Calculated properties

## orthorhombic MgGeN$_{2}$ (No. 33)
DFT (LDA) results
remark: doubtful: it includes the strain energy of another functional's geometry
formation energy: -0.86 eV per atom

## MgZn3Ge4O12 (C2)
DFT (r2SCAN) results
remark: doubtful: it includes the strain energy of another functional's geometry
formation energy: -1.90 eV per atom

## Al$_{2}$GaIn$_{2}$ScN$_{6}$ (No. 8)
DFT (r2SCAN) results
formation energy: -0.96 eV per atom

## SiGeO4 (C2221)
revPBE results
remark: doubtful: it includes the strain energy of another functional's geometry
formation energy: -1.99 eV per atom